Calculated properties

Calculations on Sr₆As₂PAt₃ (C2/m) with r²SCAN yield a hole mass (harmonic mean over directions) of 0.660 m_e, a shear modulus (Hill average) of 18.22 GPa, a Young's modulus (Hill average) of 45.21 GPa, an energy of mixing from Sr2PAt and Sr2AsAt in the R-3m structure of 0.446 meV/atom, a Poisson's ratio (Hill average) of 0.240 and a longitudinal speed of sound in a polycrystal of 3.267 km/s. Calculations on a Mg atom occupying a Ti lattice site (MgTi) in ordered Zr₀.₅Ti₀.₅Te₂ (P2/m) (sublattice concentration 1/4) with r2SCAN+rVV10 yield a density of states within about 0.4 eV of the Fermi level of 0.302 states/eV per atom. With HSE06, we obtain for ZrAuGa (P6₃mc) a density of states within about 0.2 eV of the Fermi level of 0.236 states/eV per atom. With PBEsol, we obtain for a H atom occupying an O lattice site (HO) (3-fold site) in YSeO₃F (P2₁/c) (sublattice concentration 1/12) (remark: doubtful) a calculated widest gap near the Fermi level of 1.891 eV.